Computed values

Compound, Space group, System, Method, Remark, Result
Al, Fm-3m, "substitutional Pt (Al site) at the 1/2⟨110⟩ dislocation of 60° character, dislocation with b = 1/2⟨110⟩ lying along ⟨110⟩ in the (111) slip plane, defect–image distance 8.5 Å along the line", PBEsol, -, nearest-neighbor distance of Pt at the dislocation core 2.64 Å; Löwdin atomic charge of Pt at the dislocation core 0.47 e; distance of the lowest-energy site from the dislocation core centre 2.9 Å; excess Voronoi volume of its most stable site in the clean dislocation core -2.3 %
reaction Ru(MeCp)2* → Ru(cyclo[C(CH2)CHCHCHCH])(MeCp)* + H* on Ru(0001) precovered with 7.5 NH per nm², -, 1.59 nm² of surface per periodic cell, harmonic transition-state theory on RPBE//rev-vdW-DF2, "the layer has a lower arrangement that the search missed; any barrier to entering the layer is left out; may be too fast, as any rise to the separated fragments isn't counted", "log10 of the probability of reaction per impinging gas molecule at 300 °C, provided the layer does not block it -24.5"
cubic diamond (C), -, "Mg-Si pair (Mg_C–Si_C), charge +1, spin 1/2, about Cs symmetry, nucleus: Mg with 9 C at 1.82 to 2.12 Å and 1 Si at 2.23 Å, part of the defect, 1.85 Å from the atom with the most spin", DD-PBE0 on HSE06 geometries, probably depends on the cell's size, ²⁵Mg nuclear quadrupole coupling constant -9.13 MHz; local spin population from Voronoi analysis 0.023 electrons
AlN (aluminum nitride), -, "Li-Sc pair (Li_Al–Sc_Al), charge -1, spin 1/2, about Cs symmetry, nucleus: Al with 4 N at 1.88 to 1.91 Å, 2.92 Å from the atom with the most spin", PBEsol on HSE06 geometries, the isotropic part lacks core polarization, isotropic component of the aluminum-27 hyperfine interaction 7.21 MHz; ²⁷Al dipolar hyperfine coupling b (A∥ = a_iso + 2b) 0.39 MHz
"O interstitial near the interface of SiO2 on the (0001) and (000-1) faces of 4H-SiC, model 3", -, "0.7 Å into the amorphous SiO2 from interface 1, the Si face, (0001), of 4H-SiC against SiO2, bonded to 1 C + 1 Si at charge +2, bonded to 2 Si at charge -2", HSE06, one site in one model; a metastable level; this method missed its lab check, "(+1/0) charge transition level above the VBM of amorphous SiO2 2.83 eV; EC − Et (+1/0, a-SiO2) 4.64 eV"
"vacancy-compensated Sr-doped Pca2₁ Hf0.5Zr0.5O2, Sr on 3.12% of cation sites and vacancies on 1.56% of O sites", -, "(001) film, -1% biaxial strain, Zr16Hf15SrO63 SQS cell, homogeneous polarization switching with polar and spacer layers interchanged", r2SCAN, not checked against measurements, "switching barrier Eb 61.2 meV per formula unit; E_reversed − E_initial (dopants fixed in place) 22.6 meV per formula unit; spontaneous polarisation along c, taken as half the switched charge 50.5 μC/cm2"
gaseous BOBr, -, name: bromooxoboron, binary-encounter-Bethe (BEB) theory on G0W0 levels//ωB97X-D3(BJ), not checked against measurements, electron kinetic energy at the ionisation cross-section peak (E_peak) 78 eV
H3PO4-promoted Si–N hydrolysis of the silicon nitride model cluster Si(NHSiH3)2(NH2)-NHSiH3 in water, -, "3 additional explicit water molecules, 1 M etchant, associative mechanism", r2SCAN-D4/SMD//B3LYP-D4, this method missed its lab check; the change with temperature is unreliable; another of the molecules may react from a side branch more easily; ωB97M-V's Si-N barriers are far below those from measured etch rates, common logarithm of the transition-state theory (TST) rate per bond per second in 1 molar etchant at 80 °C 6.4
first-formed intermediate of Si-Si bond scission in SiH(SiH3)2-SiH3 (cluster model of silicon) by F⁻ in aqueous solution, -, "4 further explicit waters, etchant at 1 mol/L, associative path; at this point: adduct", ωB97M-V/SMD//B3LYP-D4, -, Wiberg bond index of the Si–Si bond to the leaving group 0.83; central Si atomic charge (IAO) 0.29 e; intrinsic atomic orbital (IAO) charge of the departing silicon 0.21 e; Wiberg bond index of the newly formed Si–F bond 0.22
"single Zr atom on Se-deficient freestanding monolayer 1H-MoSe2, one Se atom removed from the top surface", -, -, HSE06+rVV10 on r2SCAN+rVV10 geometries, "the same calculation in r2SCAN+rVV10 missed its lab check; the highest hop lies on one face, not in the crossing", transition-state energy for penetration relative to the free atom -2.92 eV; energy at the top of the pass-through path measured from the adatom state on the pristine monolayer -0.35 eV
bixbyite In2O3, Ia-3, "Os incorporated on the In sublattice, 6-coordinate In site, mean In–O bond length 2.18 Å, spin-only moments 2 μB (charge +3) and 3 μB (charge +2), charge +3 in a higher-lying local minimum", HISS, "the carrier changes its orbital on the way; the host also self-traps holes; such barriers missed their lab check, and real ones can be far lower", "classical barrier for hole capture at charge state +2 (configuration-coordinate diagram) 0.06 eV; activation barrier for capture of a hole at charge +2, Marcus model 0.07 eV"
"Zn/Zr co-substituted GaN in the layered hexagonal phase, kept flat, with cation-site fractions of 16.7% and 16.7%, respectively", -, "pinned to the wurtzite polymorph's (0001) surface mesh, biaxial in-plane strain of -2%, cation disorder from a single Ga32Zn8Zr8N48 SQS", r2SCAN+rVV10, -, volume per cation site 23.35 Å3; c-to-a ratio 1.643; half the trace of the in-plane stress tensor (tensile positive) -23.5 GPa
nickel interstitial in amorphous Ta3N5, -, average of the lowest-energy sites of the cells, r2SCAN+rVV10 on r2SCAN geometries, not checked against measurements; a learned potential made the glass, triple donor level (+3/+2) above Ev 0.44 eV; double donor level (+2/+1) above Ev 1.19 eV
reaction ScCp2Cl* + H* → ScCpCl* + CpH* on Al/Sc-terminated Al3Sc(111) precovered with 10.3 H per nm², -, 2.03 nm² of surface per periodic cell, harmonic transition-state theory on rev-vdW-DF2, "this method missed its lab check on clean surfaces' barriers; only an estimate, as no saddle converged; may be too fast, as any rise to the separated fragments isn't counted", "log10 of the forward rate constant in s⁻¹ at 200 °C, per site at unit coverages -2.9; log10 of the forward rate constant in s⁻¹ at 300 °C, per site at unit coverages -0.2; log10 of the forward rate constant in s⁻¹ at 400 °C, per site at unit coverages 1.7"
a-In–Ga–Zn–O with cation ratio In:Ga:Zn = 1:2:1, -, "O atom (bonded to 2 Ga and 1 Zn; to 2 Ga and 2 Zn without the defect; 3.31 Å from the defect) at an O vacancy holding one H (charge +1; as H on metal; the missing O was bonded to 1 In, 1 Ga and 1 Zn; nearest metals Ga at 1.8 Å, Zn at 2.3 Å, In at 2.6 Å, Ga at 3.2 Å and Zn at 3.3 Å)", r2SCAN, such values missed their lab check; a learned potential made the glass, nuclear quadrupole coupling constant C_Q of ¹⁷O 4.68 MHz; quadrupolar asymmetry parameter ηQ 0.57
wurtzite-structured Zn0.67Mg0.33O(0001) thin film with rhenium (0001) top and bottom electrodes shorted together, -, "film thickness 8 cation layers, ordered zigzag chains of the minor cation, hcp Re constrained to the film's in-plane lattice, one domain", LDA on r2SCAN+rVV10 geometries, "not checked against measurements; an interface reacted; a band edge is near the Fermi level in r2SCAN+rVV10, so carriers may spill into the film", "through-thickness electric field in the film (positive along P, negative against it) 4.2 MV/cm"
amorphous Ga-Zn-O with Ga:Zn = 1:5, -, "Ga atom (neighbours O at 1.87, 1.90, 1.91, 1.92 and 2.30 Å; nearest metal Zn at 2.75 Å), sample 7, generated by quenching, no defect introduced", r2SCAN, not checked against measurements; a learned potential made the glass, initial-state ΔBE(Ga 1s) vs. the Ga mean in the defect-free film 0.22 eV
CrSi2 (chromium silicide), P6222, "cleavage fracture on (0001) planes, C40 structure, cleaved between layers 2.10 Å apart, both surfaces terminated by Cr and Si", r2SCAN, on a k-mesh that may miss the band edges, calculated energy gap Eg with the separation across the cleavage plane rigidly increased by 1.4 Å 0.00 eV; calculated energy gap Eg with the separation across the cleavage plane rigidly increased by 1.9 Å 0.00 eV; calculated energy gap Eg with the separation across the cleavage plane rigidly increased by 2.6 Å 0.00 eV; calculated energy gap Eg with the separation across the cleavage plane rigidly increased by 3.6 Å 0.00 eV
monoclinic (P21/c) HfO2 with Mg on 6.25% of the cation sites and Mo on 6.25% of the cation sites, -, "stress-free, one quasi-random Hf28Mg2Mo2O64 cell", r2SCAN+rVV10, -, effective coordination number (ECN) of O 3.3; average length of bonds to O 2.107 Å
Si, -, "Al-Au pair (Al_Si–Au_Si), charge 0, spin 1, about C3v symmetry, nucleus: Si with 4 Si at 2.34 to 2.36 Å, 3.91 Å from the atom with the most spin, mean of 6 alike", HSE06, the ground state is unsure; the isotropic part lacks core polarization, Fermi-contact hyperfine coupling a for silicon-29 -3.04 MHz; ²⁹Si anisotropic HFCC A_aniso (A∥ = A_iso + 2A_aniso) -1.97 MHz
4H-SiC, P63mc, "Ga-O pair (Ga_Si–O_i), minimum-energy configuration at every charge state", HSE06, not checked against measurements, "ΔE_form at ε_vol = -1.5% (hydrostatic), q = +1, EF at VBM 311 meV; ΔE_form at ε_vol = +1.5% (hydrostatic), q = +1, EF at VBM -303 meV; E_form(ε_biax = -2%) − E_form(ε_biax = 0), (001) plane, q = +1, EF = EV 638 meV; E_form(ε_biax = +2%) − E_form(ε_biax = 0), (001) plane, q = +1, EF = EV -499 meV; change in defect formation energy at -1% strain under uniaxial stress along [100] for charge state +1, most favorable orientation, Fermi level at the VBM 151 meV; change in defect formation energy at +1% strain under uniaxial stress along [100] for charge state +1, most favorable orientation, Fermi level at the VBM -100 meV"
amorphous In-Zn-O with In:Zn = 1:2, -, "In atom (bonded to 6 O; 3.96 Å from the defect) at an O vacancy holding one H (charge +1; as H on metal; the missing O was bonded to 2 In and 2 Zn; nearest metals Zn at 1.9 Å, In at 2.3 Å, Zn at 2.6 Å, In at 2.7 Å and Zn at 3.1 Å)", r2SCAN, "such values missed their lab check, which had only other elements; a learned potential made the glass", quadrupole coupling constant C_Q of ¹¹⁵In -160 MHz; quadrupolar asymmetry parameter ηQ 0.73
m-HfO2, -, "Al-Ti pair (Al_Hf–Ti_Hf), charge 0, spin 1/2, about C1 symmetry, nucleus: Al with 6 O at 1.85 to 2.10 Å, part of the defect, 2.1 Å from the atom with the most spin", DD-PBE0 on HSE06 geometries, "a lower, rearranged state exists", aluminum-27 nuclear quadrupole coupling eQV_zz/h 6.64 MHz; local spin population from Voronoi analysis -0.007 electrons
bare TiN (100) substrate, -, "Cl atom (bonded to Mo, and to Ti of the surface; one of 3 alike) of intact adsorbed MoOCl4, adsorbate coverage of 0.86 per nm²", PBEsol ΔSCF on r2SCAN+rVV10 geometries, "not checked against measurements; partly dissociated, with a bond stretched by over 18%; may be in another magnetic state", "BE(Cl 2p3/2) + Φ(adsorbate-free surface) − BE(Cl 2p3/2, Cl bonded to Mo in MoOCl4 gas) -4.22 eV"
amorphous ZrO2 on amorphous SiO2, -, O atom (bonded to 3 Zr at 1.96 to 2.18 Å; 3.3 Å from the defect's centre; 1.5 Å into the amorphous ZrO2 from the interface) at an O vacancy (charge +1; spin moment 1 μB; 2.8 Å into the amorphous ZrO2 from the interface) in a stack, HSE06, one small model of the interface; includes a wider rearrangement of the stack; atoms move off their sites, ground-state intrinsic atomic orbital (IAO) charge on the oxygen atom -0.78 e
α-cristobalite SiO2(101) with OSiMe3 and OH coverages of 2.4 and 2.4 nm⁻², -, "Hf atom (in a molecule with no bond to the surface; bonded to O and 11 C) of intact adsorbed Hf(MeCp)2Me(OMe), adsorbate coverage of 0.61 per nm²", r2SCAN+rVV10, one of several forms of this termination, length of the Hf–O bond 1.94 Å; minimum Hf–C bond length 2.26 Å; maximum Hf–C bond length 2.59 Å; perpendicular height above the outermost heavy atom of the adsorbate-free substrate 2.1 Å
"a-InGaZnO4 (low density, 4.75 g/cc)", -, "O atom (bonded to 2 Ga and 1 Zn; to 1 Ga and 2 Zn without the defect; 2.49 Å from the defect) at an O vacancy (charge 0; the missing O was bonded to 2 In and 1 Ga; nearest metals Ga at 1.4 Å, In at 2.0 Å, In at 2.0 Å, Ga at 3.1 Å and Zn at 3.1 Å)", r2SCAN, "such values missed their lab check; a learned potential made the glass; the sign means little, as η is near 1", nuclear quadrupole coupling constant C_Q of ¹⁷O -4.73 MHz; quadrupolar asymmetry parameter ηQ 0.93
gaseous HfCl4(OH2), -, name: aquatetrachlorohafnium, binary-encounter-Bethe (BEB) theory on G0W0 levels//ωB97X-D3(BJ), not checked against measurements, total ionisation cross section σ_ion for 12 eV electrons 0.128 Å²; total ionisation cross section σ_ion for 15 eV electrons 2.81 Å²; total ionisation cross section σ_ion for 20 eV electrons 7.75 Å²; total ionisation cross section σ_ion for 30 eV electrons 14.2 Å²; total ionisation cross section σ_ion for 50 eV electrons 19.2 Å²; total ionisation cross section σ_ion for 70 eV electrons 20.1 Å²
AB-type thermal TiSi2 ALD with TiF4 (A) and Si2H6 (B) on Si-terminated C49-TiSi2(021) (lattice constants a < c < b), -, "doses: 10 Pa for 2 s then 100 Pa for 10 s, with 5 s purges", a mean-field microkinetic model on r2SCAN+rVV10//rev-vdW-DF2 (worse than guessing on published processes), this model missed its lab check; some by-products' volatility is assumed; a dose's limit may be the assumed depth at some temperatures, ALD window start temperature (temperature scan 50 to 400 °C) 225 °C
a-In–Ga–Zn–O with cation ratio In:Ga:Zn = 2:3:1, -, "In atom (neighbours O at 2.06, 2.07, 2.09 and 2.09 Å; H at 1.86 Å; nearest metal Ga at 3.21 Å; 1.86 Å from the defect) at interstitial H (charge -1; as H on metal; nearest metals In at 1.9 Å, In at 2.0 Å, Ga at 2.7 Å, In at 3.1 Å and Zn at 3.2 Å)", LAK on r2SCAN geometries, "such values missed their lab check, which had only other elements; a learned potential made the glass; usually not the lowest form at this charge; includes a lasting rearrangement of the glass", quadrupole coupling constant C_Q of ¹¹⁵In 247 MHz; quadrupolar asymmetry parameter ηQ 0.55
a-In–Ga–Zn–O with cation ratio In:Ga:Zn = 2:1:1, -, "O atom (bonded to 3 In and 1 Ga; 3.04 Å from the defect) at an O vacancy (charge +2; the missing O was bonded to 2 In and 1 Ga; nearest metals In at 2.0 Å, In at 2.3 Å, Ga at 2.5 Å, In at 3.1 Å and In at 3.4 Å)", LAK on r2SCAN geometries, such values missed their lab check; a learned potential made the glass; includes a lasting rearrangement of the glass, nuclear quadrupole coupling constant C_Q of ¹⁷O 1.81 MHz
Au-Al compound AuAl2, Fm-3m, "isolated 0.5 nm thick (100) slab, 3-atomic-layer slab with two Al-terminated surfaces", PBEsol + non-self-consistent spin-orbit coupling on rescaled r2SCAN geometries, -, "g(EF), electronic density of states per atom at the Fermi level 0.659 states/(eV atom)"